Simulation summary

Crystal; Space group; Case; Method; Largest effective NLO coefficient among phase-matching directions at 10600 nm [pm/V]; NLO FOM d²/n³ (phase-matched, 10600 nm) [pm²/V²]; d_powder(10600 nm) [pm/V]; Maximum SHG coefficient d for parallel pump and harmonic polarizations at 10600 nm [pm/V]
Al2Sb2Te3Zn3; P1, #1; wavelength: 10600; at 10600 nm, r2SCAN carried to HSE06's gap by Miller's rule; 43.24; 76.487; 50.06; 71.18